At the RPBE ΔSCF on r2SCAN+rVV10 geometries level, a Ru atom (bonded to 7 C, and to 3 Mo of the surface) of intact adsorbed (2,4-dimethylpentadienyl)(ethylcyclopentadienyl)ruthenium on clean Mo(110) surface (surface concentration Γ = 0.89 nm⁻²) (remark: its lab check passed, but had no case like this; partly dissociated, with a bond stretched by over 18%; its calibration, in a metal, may not carry over; less sure for a transition metal in a compound) shows a core-level Ru 3d5/2 binding energy (from the Fermi level, calibrated to one measured line) of 279.89 eV.

According to HSE06 ΔSCF on r2SCAN+rVV10 geometries, a Ru atom (in O3Ru; bonded to 3 O, and to Ge of the surface) of reacted RuO4 (split into O2Ru (on Ge and Si), O (on Si) and O (on Ge and Si)) on Si0.5Ge0.5(100) with OH and H coadsorbed at the Si and Ge sites, respectively, of every dimer, on alternate sides of the row (surface concentration Γ = 0.82 nm⁻²) (remark: its lab check passed, but had no case like this; one random arrangement of the alloy; its calibration, in a metal, may not carry over; other products may be lower; less sure, as electrons probably drifted into a level that the hole pulls down; less sure for a transition metal in a compound) has a core-level Ru 3d5/2 binding energy (from the vacuum level of the adsorbate-free surface, calibrated to one measured line) of 286.24 eV.